Simulation summary

[transition-state theory on rev-vdW-DF2//r2SCAN+rVV10] non-crystalline SiO2 with 4.1 surface OH groups per square nanometer, MoCl5 adsorbed on a full inhibitor layer of phenylphosphonic acid (bound by PhPO3H2 + OH* → PC6H6O3* + H2O; 3.4 per nm²), 1.45 nm² periodic slab model (remark: not checked against measurements; one patch of a glass that a learned potential made; the slab has a lower form; with estimated vibrations): log10 of the molecular desorption rate constant in s⁻¹ at 250 °C = 12.7
[transition-state theory on optB88-vdW//r2SCAN+rVV10] clean Ru(0001) surface, tricarbonyl(trimethylenemethane)ruthenium adsorbed on a full inhibitor layer of butylphosphonic acid (bound by BuPO3H2 → PC4H10O3* + ½ H2; 5.7 per nm²), less one molecule per cell,, 1.57 nm² periodic slab model (remark: not checked against measurements; the reference layer relaxed to a lower form; with estimated vibrations): log10 of the molecular desorption rate constant in s⁻¹ at 150 °C = 11.6, log10 of the molecular desorption rate constant in s⁻¹ at 250 °C = 12.7
[transition-state theory on HSE06-D3(BJ)//r2SCAN+rVV10] amorphous Al2O3 with 7.2 OH per nm², HfCl4 adsorbed on a full inhibitor layer of butylphosphonic acid (bound by BuPO3H2 + OH* → PC4H10O3* + H2O; 5.4 per nm²), 1.11 nm² cell (remark: not checked against measurements; one patch of a glass that a learned potential made; the reference layer relaxed to a lower form; the slab has a lower form; with estimated vibrations): log10 of the molecular desorption rate constant in s⁻¹ at 150 °C = 12.0, log10 of the molecular desorption rate constant in s⁻¹ at 250 °C = 12.9
[transition-state theory on optB88-vdW//r2SCAN+rVV10] Si(100)-(2×1), with one H on each dimer atom, tricarbonyl(2,3-dimethylbutadiene)ruthenium adsorbed, 1.18 nm² cell (remark: not checked against measurements): log10 of the molecular desorption rate constant in s⁻¹ at 150 °C = 10.4, log10 of the molecular desorption rate constant in s⁻¹ at 250 °C = 11.9, log10 of the molecular desorption rate constant in s⁻¹ at 350 °C = 12.8